DFT results

InGaAlSb3 [Imm2, no. 44], under uniaxial strain of -0.5% in the [001] direction
functional: PET-MAD-S 1.6 (machine-learned potential)
V/N: 31.0 Å³/atom

VWS2Se2 [P-6m2, no. 187], 2 GPa
functional: PBE+D3(BJ)
magnetic moment: 0.14 μB per atom